Computed values

With r²SCAN ΔSCF on r²SCAN+rVV10 geometries, we obtain for a surface Mo atom (bonded to 10 Mo, and to F of the adsorbate; level with the adsorbate-free surface's top heavy atom; one of 7 alike) beside reacted ClF3 (split into Cl (on Mo) and 3 × F (on Mo)) on pristine Mo(110) (coverage 0.89 per nm²) (remark: its lab check passed, but had no case like this; other products may be lower) a Mo 3d5/2 binding energy (referenced to the Fermi level, calibrated to one measured line) of 227.86 eV, a ΔE_B(Mo 3d5/2) relative to the substrate line of -0.03 eV, a Mo 3d5/2 CLS in the initial-state approximation, relative to the substrate peak of 0.06 eV and a final-state term of ΔE_B(Mo 3d5/2) relative to the substrate peak of -0.09 eV.